Computed values

Formula  Symmetry  Functional  ΔH_f [eV atom⁻¹]
F12HIr2Na5  C2  PBEsol  -2.04